DFT results

## Ir₇Zn (space group Fm3̄m), neutral vacancy on the zinc sublattice, 32 atoms per supercell
r2SCAN results
average DOS within approximately ±0.4 eV of the Fermi level: 0.814 states/eV per atom

## Co₂FePt, (100) film, around 7 Å in thickness
PBEsol results
a-axis length: 3.621 angstrom
cell length b: 7.282 angstrom
mean NN distance: 2.458 angstrom
vertical height h between the lowest and highest atoms: 5.518 angstrom

## Al₇Pd₂Y₃ (space group R3̄m), indium-for-palladium substitution, substituted fraction x = 1/8
HSE06 results
average DOS within approximately ±0.4 eV of the Fermi level: 0.366 states/eV per atom

## Au₃Pt (space group C2/m), neutral vacancy on the platinum sublattice, supercell size: 32 atoms, chemical potential limit: Pt-rich
PBEsol results
formation enthalpy: 0.62 eV

## Sc₃Zr(110) surface (space group P4/mmm), film 11.3 angstroms in thickness
r²SCAN+SOC results
average DOS within approximately ±0.2 eV of the Fermi level: 1.696 states/eV per atom

## Y4BiAs2Se (space group P2/m), neutral As vacancy (site 2 of 2), 32-atom cell, from the pure elements
PET-OMat-S (machine-learned potential) results
formation enthalpy: 3.81 eV

## CaIr₃Ti₂ (space group P4/mmm)
r2SCAN results
cell volume per atom: 16.5 Å^3/atom

## Ge₂Ti₃Zr(100) surface (space group I4mm), film 7.4 angstroms in thickness
HSE06 results
vacuum work function: 3.80 eV

## Ga₂PSb (space group P1), neutral vacancy on the gallium sublattice (site 3 of 4), 32 atoms per supercell
HSE06 results
calculated maximum gap around the Fermi energy: 0.418 eV
calculated HOMO-LUMO energy gap ΔEHL: 0.000 eV

## Sr3TaAl2O9 (space group P-3m1), Zn substituting for Al, 1 in 6
r²SCAN+rVV10 results
substitution energy E_sub: 6.82 eV

## Au₂CuLa₄Ru (space group Pmm2)
r2SCAN results
remark: doubtful: two programs disagree under PBEsol
mean NN distance: 2.859 angstrom
mean bond length at the Cu site for 2-fold coordination: 2.821 angstrom

## AgCuGa₂Se₂Te₂ (space group C2), iodine-for-tellurium substitution, substituted fraction x = 1/10
r2SCAN results
calculated maximum gap around the Fermi energy: 0.469 eV
calculated HOMO-LUMO energy gap ΔEHL: 0.000 eV